{"formula": "rhombohedral BaMg(SO4)2", "sg": "No. 148", "case": "holes", "xc": "r²SCAN+SOC", "remark": "The holes are so heavy that they may hop rather than move in bands, which the calculation assumes", "Seebeck coefficient at 900 K and a carrier concentration of 1e+18 cm⁻³ [μV/K]": 877, "Seebeck coefficient at 900 K and a carrier concentration of 1e+19 cm⁻³ [μV/K]": 679, "Seebeck coefficient at 900 K and a carrier concentration of 1e+20 cm⁻³ [μV/K]": 480, "Seebeck coefficient at 900 K and a carrier concentration of 1e+21 cm⁻³ [μV/K]": 284}
{"formula": "monoclinic Mg2ScNbN4", "sg": "No. 10", "case": "n-type carriers", "xc": "r²SCAN+SOC", "remark": "The undoped crystal's own electrons and holes change the coefficient by 10 μV/K or more up to 10¹⁸ per cm³ at 600 K and up to 10¹⁹ at 900 K, and the second set's often at heavier doping and lower temperature too. Those values hang on the gap, and on giving electrons and holes the same relaxation time. r2SCAN usually makes a gap too narrow. HSE06 gives these bands a gap of 1.08 eV", "Seebeck coefficient at 900 K and a carrier concentration of 1e+18 cm⁻³ [μV/K]": -152, "Seebeck coefficient at 900 K and a carrier concentration of 1e+19 cm⁻³ [μV/K]": -301, "Seebeck coefficient at 900 K and a carrier concentration of 1e+20 cm⁻³ [μV/K]": -181, "Seebeck coefficient at 900 K and a carrier concentration of 1e+21 cm⁻³ [μV/K]": -74}
{"formula": "cubic BaLaMgSbO6", "sg": "No. 216", "case": "holes", "xc": "HSE06+SOC", "Seebeck coefficient at 900 K and a carrier concentration of 1e+18 cm⁻³ [μV/K]": 846, "Seebeck coefficient at 900 K and a carrier concentration of 1e+19 cm⁻³ [μV/K]": 647, "Seebeck coefficient at 900 K and a carrier concentration of 1e+20 cm⁻³ [μV/K]": 449, "Seebeck coefficient at 900 K and a carrier concentration of 1e+21 cm⁻³ [μV/K]": 253}
{"formula": "orthorhombic BaSrGe", "sg": "No. 62", "case": "n-type carriers", "xc": "HSE06+SOC", "Seebeck coefficient at 900 K and a carrier concentration of 1e+18 cm⁻³ [μV/K]": -115, "Seebeck coefficient at 900 K and a carrier concentration of 1e+19 cm⁻³ [μV/K]": -226, "Seebeck coefficient at 900 K and a carrier concentration of 1e+20 cm⁻³ [μV/K]": -132}